Compound, Case, Theory, Remark, Result
"Si(OSiH₃)F₂–OSiH₃ + H₃O⁺(aq) (Si–O acid hydrolysis, SiO₂ cluster model)", "2 extra explicit H2O, [etchant] = 1 M, associative pathway", DLPNO-CCSD(T)/CBS//B3LYP-D4 plus ωB97M-V/SMD solvation, "this method missed its lab check; probably too high, as the hydronium must stay beside the bond", "Gibbs energy of the third transition state relative to the separated reactants (Si-O breaks and H transfer, 25 °C) 91.8 kJ/mol; Gibbs energy of the product complex relative to the separated reactants (25 °C) 53.9 kJ/mol"
aqueous cleavage of the Si-O bond of Si(OH)3-OB(OH)3⁻ (a cluster model of borosilicate glass) by HF2⁻ with NH4⁺, "associative mechanism, 3 additional explicit waters, preformed etchant complex at 1 mol/L", ωB97M-V/SMD//B3LYP-D4, "this method missed its lab check; in ωB97M-V/SMD it lies below a neighboring minimum, so is no barrier from that side", "Gibbs energy of the third transition state relative to the separated reactants (Si-O breaks, 25 °C) 14.3 kJ/mol"
H₃PO₄-induced splitting of Si(OH)₂F-OSiH₃ (SiO₂ model cluster) at its Si–O bond under aqueous conditions, "2 extra explicit H2O, [etchant] = 1 M, associative pathway", ωB97M-V/SMD//B3LYP-D4, "this method missed its lab check; in ωB97M-V/SMD it lies below a neighboring minimum, so is no barrier from that side", "Gibbs energy of the third transition state relative to the separated reactants (Si-O breaks, 25 °C) 51.2 kJ/mol"
the aqueous cleavage of the Si-H bond of SiF3-H by HF2⁻ with NH4⁺, "3 further explicit waters, etchant at 1 mol/L, its parts already together, associative path", PBE0-D3(BJ)/SMD//B3LYP-D4, "this method missed its lab check; in ωB97M-V/SMD it lies below a neighboring minimum, so is no barrier from that side", "Gibbs energy of the third transition state relative to the separated reactants (Si-O breaks and H transfer, 25 °C) -0.4 kJ/mol"